Within DFT (r2SCAN), MgCdSeTe (Pmm2) is found to have a theoretical band gap of 1.70 eV.
Within HSE06@PBE, beta-plumbous fluoride (+4.5% shear deformation between [110] and [001]) is found to have a theoretical band gap of 5.72 eV. In the lab, unstrained PbF2 (CaF2 type, Fm-3m) shows a band gap of 5.0 eV (approximate).
Within DFT-PBE, hexagonal CoRu₃ (P6̄m2, hexagonal) (keeping the CoCu₃ lattice) is found to have a theoretical band gap of 0.00 eV.
Within r2SCAN+D4, trigonal Hg₄Zn₄S₇Se (P3m1, trigonal) (-4.5% strain along the [0001] axis, no transverse cell relaxation) is found to have a theoretical band gap of 0.65 eV.
tetragonal Pb₃ZrTi₂O₉ (P4mm, tetragonal) ([001] axis strained uniaxially by +1.6%) was studied in PBE0, where its theoretical band gap equals 3.90 eV.
In4NSb3 (P3m1) was studied in PBE+D3(BJ), where its theoretical band gap equals 0.00 eV.
Within DFT (r2SCAN), tetragonal CaPbHf₂O₆ (P4/mmm, tetragonal) is found to have a theoretical band gap of 3.53 eV.
SbBN2 (Pmmn) (at 3 GPa) was studied in MS2, where its theoretical band gap equals 0.00 eV.
rhombohedral MgHgSeTe (R3m, rhombohedral) was studied in hybrid DFT (HSE06), where its theoretical band gap equals 0.90 eV.
Within r2SCAN+SOC, cubic Li₂RhIn (F4̄3m, cubic) (pressurized to 5 GPa) is found to have a theoretical band gap of 0.00 eV.
hexagonal NbMoPt₆ (P6̄m2, hexagonal) (keeping the NbMoCo₆ lattice) was studied in vdW-DF2, where its theoretical band gap equals 0.00 eV.
Within HSE06@PBE, In3AlGa2N6 (P31m) is found to have a theoretical band gap of 1.47 eV.